PBE+SOC predicts that WMoN2 (P3m1, #156) (P3m1 order with 6% unlike pairs) (remark: doubtful: it includes the strain energy of another functional's geometry) has an energy per atom referenced to the P3m1-ordered phase with 12% unlike pairs of 3.022 meV/atom.
SevenNet-0 (machine-learned potential) predicts that Mo4SSe5Te2 (P3m1, #156) (P3m1 order with 15% unlike pairs) (remark: doubtful: it includes the strain energy of another functional's geometry) has an energy per atom referenced to the P3m1-ordered phase with 12% unlike pairs of 2.566 meV/atom.
r2SCAN meta-GGA predicts that CrMoN2 (P3m1, #156) (P3m1 order with 19% unlike pairs) (remark: doubtful: it includes the strain energy of another functional's geometry) has an energy per atom referenced to the P3m1-ordered phase with 12% unlike pairs of 16.77 meV/atom.
PET-MAD-S 1.6 (machine-learned potential) gives VMoN2 (P-3m1) (P-3m1 order with 12% unlike pairs) an energy per atom referenced to the P3m1-ordered phase with 12% unlike pairs of 1.338 meV/atom.
DFT-LDA predicts that In4TeSeS2 (P3m1, #156) (P3m1 order with 0% unlike pairs) (remark: doubtful: it includes the strain energy of another functional's geometry) has an energy per atom referenced to the P3m1-ordered phase with 12% unlike pairs of -0.515 meV/atom.